At the HSE06 on r2SCAN geometries level, an O atom (bonded to 1 In, 2 Ga and 1 Zn; 3.41 Å from the defect) at interstitial H (charge +1; as a hydroxyl; nearest metals Zn at 2.5 Å, Ga at 2.5 Å, In at 2.6 Å, In at 2.8 Å and In at 2.9 Å) in amorphous mixed oxide of indium, gallium and zinc in the atomic proportions 3:1:2 (remark: such values missed their lab check; a learned potential made the glass; the sign means little, as η is near 1) shows a C_Q(¹⁷O) of -2.87 MHz.

According to r2SCAN with semicore states, an O atom (bonded to 3 Ga at 1.80 to 2.03 Å) in Ga2O3 in the amorphous state (pristine, quenched model 1) (remark: such values missed their lab check; a learned potential made the glass; the sign means little, as η is near 1) has a C_Q(¹⁷O) of -3.09 MHz.

According to r2SCAN with semicore states, an O atom (bonded to 1 In, 2 Ga and 1 Zn at 1.94 to 2.25 Å) in amorphous In-Ga-Zn oxide (In:Ga:Zn = 3:1:1) (defect-free, quenched sample 1) (remark: such values missed their lab check; a learned potential made the glass) has a C_Q(¹⁷O) of 1.53 MHz.

According to HSE06 on r2SCAN geometries, an O atom (bonded to 1 Ga and 2 Zn; 3.98 Å from the defect) at an O vacancy holding one H (charge -1; as H on metal; the missing O was bonded to 1 In, 1 Ga and 1 Zn; nearest metals In at 1.7 Å, Ga at 1.8 Å, Zn at 2.1 Å, Zn at 2.8 Å and Ga at 3.1 Å) in amorphous InGaZnO4 (cooled at 3 K/ps) (remark: such values missed their lab check; a learned potential made the glass; metals trap two of the electrons, and in HSE06 such forms are almost never as stable as charge +1) has a C_Q(¹⁷O) of 4.67 MHz.

At the HSE06 on r2SCAN geometries level, an O atom (bonded to 2 In and 2 Zn at 1.94 to 2.21 Å) in amorphous In-Zn oxide (In:Zn = 1:3) (defect-free, quenched sample 4) (remark: such values missed their lab check; a learned potential made the glass) shows a C_Q(¹⁷O) of -1.00 MHz.

At the HSE06 on r2SCAN geometries level, an O atom (bonded to 1 In, 1 Ga and 1 Zn; 3.73 Å from the defect) at interstitial H (charge +1; as a hydroxyl; nearest metals Ga at 2.4 Å, Ga at 2.4 Å, Zn at 2.4 Å, Ga at 2.7 Å and Zn at 2.8 Å) in amorphous mixed oxide of indium, gallium and zinc in the atomic proportions 1:2:1 (remark: such values missed their lab check; a learned potential made the glass) shows a C_Q(¹⁷O) of 5.81 MHz.

At the r2SCAN with semicore states level, an O atom (bonded to 1 In and 2 Ga at 1.85 to 2.11 Å) in amorphous mixed oxide of indium, gallium and zinc in the atomic proportions 2:2:1 (pristine, quenched model 7) (remark: such values missed their lab check; a learned potential made the glass) shows a C_Q(¹⁷O) of 4.59 MHz.

At the LAK on r2SCAN geometries level, an O atom (bonded to 4 In at 2.11 to 2.46 Å) in amorphous In-Ga-Zn oxide (In:Ga:Zn = 2:1:2) (defect-free, quenched sample 2) (remark: such values missed their lab check; a learned potential made the glass) shows a C_Q(¹⁷O) of -2.24 MHz.